First-principles data

| Compound | Symmetry | System | Functional | Mean initial-state estimate of the O 1s binding energy [eV] | Range of the initial-state estimates of O 1s over the sites [eV] |
|---|---|---|---|---|---|
| In₂O₇Sr₄ | #14 | element: O | r2SCAN, initial state alone | 526.29 | 1.28 |
| GaTa3O9 | Pmc21 | element: O | r2SCAN, initial state alone | 526.74 | 1.34 |